r²SCAN+rVV10 run on Ni6TiSi4 in P-6m2 finished: E_form = -0.60 eV atom⁻¹
r²SCAN run on D022 Ni3V in I4/mmm, (001) biaxial strain, ε∥ = +1.5%, ε⊥ = 0 finished: electronic DOS in a window of about ±0.2 eV centered on the Fermi energy = 0.628 states/eV per atom, mean Fermi speed = 2.833 10⁵ m/s, strain energy = 7.813 meV atom⁻¹, average of the two in-plane principal stresses (tension taken as positive) = 7.402 GPa
HSE run on YScCu2Ga2 in P-3m1, at 3 GPa finished: mean atomic volume = 17.5 A^3/atom
SCAN+rVV10 run on Te4Sb3AsBr4 in Cm, on the lattice of Te4Sb3AsI4 finished: calculated minimum direct band gap = 0.986 eV